DFT results

| formula | space group | case | method | theoretical widest gap near the Fermi level [eV] | theoretical gap between filled and empty levels [eV] |
|---|---|---|---|---|---|
| MgHgZn<sub>3</sub>S<sub>5</sub> | #8 | neutral Mg antisite on the Zn site (site 2 of 3), cell size N<sub>atoms</sub> = 30 | HSE06@PBE | 2.109 | 2.109 |
| InGa3Se4 | P3m1 | Zn substituting for Ga (site 2 of 3), 1 in 12 | PBE+D3(BJ) | 0.326 | 0.000 |